{"compound": "antipolar orthorhombic (Pbca) Hf0.5Zr0.5O2 doped with 6.25 cat.% La, charge-compensated by oxygen vacancies on 1.56% of the O sites", "system": "clamped to the polar phase's (001) plane at +3% biaxial strain, in its own lowest orientation, one quasi-random Hf15Zr15La2O63 cell", "method": "GGA-PBEsol", "remark": "not checked against measurements", "energy difference from the polar Pca2_1 film, E − E_film(Pca2_1) [meV per formula unit]": -19.5}
{"compound": "polar orthorhombic (Pca21) Hf0.5Zr0.5O2 with Sc on 6.25% of the cation sites and compensating vacancies on 1.56% of the O sites", "system": "clamped to the polar phase's (111) plane at -2% biaxial strain, in its own lowest orientation, one quasi-random Hf15Zr15Sc2O63 cell", "method": "LDA", "remark": "not checked against measurements", "energy difference from the polar Pca2_1 film, E − E_film(Pca2_1) [meV per formula unit]": -1.0}
{"compound": "antipolar orthorhombic (Pbca) Hf0.5Zr0.5O2 doped with 3.12 cat.% Ca, charge-compensated by oxygen vacancies on 1.56% of the O sites", "system": "clamped to the polar phase's (001) plane at +3% biaxial strain, in its own lowest orientation, one quasi-random Zr16Hf15CaO63 cell", "method": "r²SCAN+rVV10", "remark": "not checked against measurements", "energy difference from the polar Pca2_1 film, E − E_film(Pca2_1) [meV per formula unit]": -34.0}
{"compound": "P42/nmc-phase ZrO2 whose cation sites are 3.12% Ba and whose O sites are 1.56% vacant, the vacancies compensating the dopant", "system": "clamped to the polar phase's (111) plane at +1% biaxial strain, in its own lowest orientation, one quasi-random Zr31BaO63 cell", "method": "r²SCAN", "remark": "the same calculation in r2SCAN+rVV10 missed its lab check; the tetragonal cell is distorted, and is tetragonal only on average", "energy difference from the polar Pca2_1 film, E − E_film(Pca2_1) [meV per formula unit]": 20.0}